compound; space group; method; result
V2WMn; F-43m; DFT-r2SCAN; "unscreened intraband plasma energy 5.25 eV; lowest plasmon energy 10.91 eV; fraction of incident sunlight absorbed by an opaque specimen 37 %; visible transmittance T_vis at a film thickness of 10 nm 12 %; avg. Im ε_inter for λ from 800 to 2500 nm 43"
Y2Co3Ni; R-3m; DFT-r2SCAN; "unscreened intraband plasma energy 2.84 eV; unscreened plasma energy (minimum over polarisation directions) 2.50 eV; lowest plasmon energy 13.87 eV; −ε′/ε″ (633 nm) 0.09; fraction of incident sunlight absorbed by an opaque specimen 40 %; visible transmittance T_vis at a film thickness of 10 nm 22 %"
BaSr2Mg2In2; R-3m; DFT-r2SCAN; "unscreened intraband plasma energy 1.71 eV; unscreened plasma energy (minimum over polarisation directions) 1.62 eV; lowest plasmon energy 9.65 eV; −ε′/ε″ (633 nm) 0.06; fraction of incident sunlight absorbed by an opaque specimen 48 %; visible transmittance T_vis at a film thickness of 10 nm 31 %"
Fe5Zn3; Cmmm; DFT-r2SCAN; "unscreened intraband plasma energy 5.27 eV; unscreened plasma energy (minimum over polarisation directions) 4.78 eV; lowest plasmon energy 15.04 eV; −ε′/ε″ (633 nm) 0.42; fraction of incident sunlight absorbed by an opaque specimen 35 %; visible transmittance T_vis at a film thickness of 10 nm 25 %"